Calculated properties

Formula	Symmetry	Method	Result	experiment
BaSrRu2O8	R-3	r2SCAN meta-GGA	distance to the next valence band of its spin 0.00 eV	-
BaSrAuSb	F-43m	r2SCAN+rVV10	shear modulus 20.6 GPa; Young's modulus 52.6 GPa; Poisson ratio 0.28; density 6.98 g/cm³; hydrostatic bulk modulus 39.4 GPa; universal anisotropy index 0.46	-
Mg3TiO2(BO3)2	Pmc21	r2SCAN meta-GGA	shear modulus 72.6 GPa; Young's modulus 187 GPa; Poisson ratio 0.29; density 3.33 g/cm³; hydrostatic bulk modulus 147 GPa; universal anisotropy index 0.68	Mg3TiO2(BO3)2 (warwickite, Pnma): density 3.35 g/cm³
CrCoRuGe	F-43m	r2SCAN meta-GGA	nearest neighbours (Co–Ge) 2.53 Å; nearest neighbours (Cr–Co) 2.53 Å; nearest neighbours (Cr–Ru) 2.53 Å	-